Experimentally, unstrained SiC (3C, F-43m) has a smallest direct gap of 6.0 eV (298 K).
Q: What does HSE06@PBE give for SiC (No. 156) ((101̄0)-plane biaxial strain: -1.2%)?
A: The computed minimum direct band gap is 3.882 eV.